According to HSEsol, Pd on the Sn site (site 2 of 2) in SnS$_2$ (space group R$\bar{3}$m) (1 out of 12) has a computed widest band gap in the vicinity of the Fermi level of 1.770 eV and a computed ε(lowest unoccupied) − ε(highest occupied) of 1.770 eV. Experiment gives undoped SnS2 (CdI2 type, P-3m1) a band gap of 2.21 eV (indirect, optical absorption).
According to HISS+SOC, a ScTaCo$_2$Bi$_2$(100) slab (space group Pmn2$_1$) (film 8.6 angstroms in thickness) has a computed min. direct gap of 0.742 eV.
According to DFT-HSE06, Ti$_2$CrMnO$_8$ (space group Cm) has a net magnetic moment μ of 0.4 μB per atom.
At the DFT-HSE06 level, Sb on the Nb site in Na$_2$NbF$_6$ (space group P4$_2$/mnm) (1 out of 4) (remark: doubtful: it includes the strain energy of another functional's geometry) shows a substitution energy of 2.5 eV.
According to DFT-PBEsol, neutral Cr on the Co site in CrMn$_2$Co (space group P4/mmm) (relative to the pure elements, supercell of 32 atoms) (remark: doubtful) has an E$_f$ of 0.3 eV.
At the DFT-PBEsol level, Rb substituting for Sr in SrHOI (space group C2/m) (1 in 8) shows a computed widest band gap in the vicinity of the Fermi level of 3.784 eV and a computed ε(lowest unoccupied) − ε(highest occupied) of 0.000 eV.
At the DFT-r2SCAN level, the (110) surface of CoPdNi2 (space group P4/mmm) (9.1 Å film) shows a net magnetic moment μ of 1.0 μB per atom.
At the optB88-vdW level, Nb5Te (space group C2/m) shows a DOS near E$_F$ (about ±0.4 eV) of 0.815 states/eV per atom.
According to HISS, RaAg$_2$SnSe$_4$ (space group I222) has a computed min. direct gap of 1.867 eV and a m$_h$* (harmonic average over directions) of 0.398 m_0.
At the r²SCAN+rVV10 level, SrPdSi (space group P2$_1$3) shows a computed band gap E$_g$ of 0.0 eV.
According to DFT-HSE06, the neutral Cu vacancy (next to 7 Au, 4 Cu and 1 Pt) in PtAu$_5$Cu$_6$ (space group Immm) (36 atoms per supercell) has a DOS near E$_F$ (about ±0.4 eV) of 0.196 states/eV per atom.
According to MACE-MPA-0 (machine-learned potential), O on the N site in HfTiN (space group P3m1) (1 out of 9) has a substitution energy of -1.6 eV.
According to DFT-PBEsol, Si on the Bi site in NiBiF$_5$ (space group C2/c) (1 out of 4) (remark: not the ground state) has a substitution energy of -0.9 eV.
According to HISS, Ir on the Si site in β-Si$_3$N$_4$ (1 out of 18) has a computed widest band gap in the vicinity of the Fermi level of 2.418 eV, a computed ε(lowest unoccupied) − ε(highest occupied) of 2.418 eV, a net μ$_{spin}$ per cell of 1 μB and a largest single-site spin moment (m$_{max}$) of 0.425 μB. Experimentally, undoped Si3N4 (c (cubic), Fd-3m) has a band gap of 4.8 eV.
According to PBEsol+D3(BJ), a U$_2$W(100) slab (space group I4/mmm) (film 5.1 angstroms in thickness) has a computed band gap E$_g$ of 0.0 eV.
According to DFT-r2SCAN, the (101) surface of V2Sn (space group I4/mmm) (9.1 Å film) (remark: doubtful) has an average nearest-neighbor distance of 2.627 angstrom, a slab thickness between the outermost nuclei of 7.934 angstrom and a shortest nearest-neighbor distance of 2.544 angstrom.
At the DFT-r2SCAN level, Sr2AgO2Br (space group R-3m) shows a V/N of 23 A^3/atom.
At the SevenNet-0 (machine-learned potential) level, Pd on the Mn site in AlB2-type MnB$_2$ (space group P6/mmm) (1 out of 8) (remark: not the ground state) shows a substitution energy of 1.5 eV.
According to BEEF-vdW, a neutral Pd vacancy (site 2 of 3) in La2Pd4Sb3As (space group P-4m2) (30-atom cell, from the pure elements) (remark: doubtful: it includes the strain energy of another functional's geometry) has an E$_f$ of 1.0 eV.
According to DFT-PBEsol, Mn on the Nb site in HfNb$_2$Mo$_3$ (space group P4/mmm) (1 out of 8) has a substitution energy of 0.7 eV.
At the SOGGA level, a film with its surfaces parallel to the (10$\bar{1}$0) planes of Sr$_2$Zn$_6$Ga$_3$ (approximately 13 Å thick, indexed in the ordered unit cell, with Tl on the outermost Ga sites) shows an E$_{vac}$ − E$_F$ of 3.3 eV.
According to DFT-r2SCAN, the (10-10) surface of BaCaF2 (space group R-3m) (6.3 Å film) has an average nearest-neighbor distance of 2.270 angstrom, a slab thickness between the outermost nuclei of 5.487 angstrom and a shortest nearest-neighbor distance of 2.074 angstrom.
According to DFT-PBEsol, a Pt$_2$PdB(110) slab (space group Cmcm) (film 9.7 angstroms in thickness) has an E$_{vac}$ − E$_F$ of 5.4 eV.
At the DFT (LDA) level, Cu substituting for Zn in Be3ZnSe4 (space group P-43m) (1 in 8) (remark: doubtful) shows a net μ$_{spin}$ per cell of 0.080 μB and a largest single-site spin moment (m$_{max}$) of 0.025 μB.
According to DFT-PBEsol, Sc substituting for Hg in cinnabar-type HgSe (space group P3221) (1 in 12) has a length of lattice vector a of 4.132 angstrom, a c of 9.925 angstrom, a mean dopant-site bond length (CN = 2) of 2.659 angstrom and a volumetric strain based on volume per atom of -1.946 %.
At the DFT-HSE06 level, Nb on the Gd site in M-type GdTaO$_4$ (1 out of 4) shows a substitution energy of 5.0 eV.
At the r²SCAN+SOC level, a CaIrGaSn(110) slab (space group Cmc2$_1$) (film 11.8 angstroms in thickness) (remark: doubtful: it includes the strain energy of another functional's geometry) shows a γ$_{surf}$ of 1.2 J/m².
At the DFT-HSE06 level, a SrCu$_2$As$_2$(100) slab (space group P4/nmm) (film 6.4 angstroms in thickness) (remark: doubtful: it includes the strain energy of another functional's geometry) shows a γ$_{surf}$ of 0.8 J/m².
According to v2-sregTM, the (100) surface of ZrCoSi (space group P4/nmm) (13.0 Å film) has a computed band gap E$_g$ of 0.0 eV.
According to r²SCAN+rVV10+SOC, Tl on the Ge site in TiRuFeGe (space group F$\bar{4}$3m) (1 out of 8) has a substitution energy of 2.8 eV.
According to DFT-PBEsol, a (101) film of RuCo4Al5 (about 11 Å thick ({510} on the underlying cubic axes), with Ti for the outermost Al) has a net magnetic moment μ of 0.1 μB per atom.
At the DFT-r2SCAN level, Re$_3$Fe$_3$AlGa (space group Fmmm) shows a V/N of 13 A^3/atom.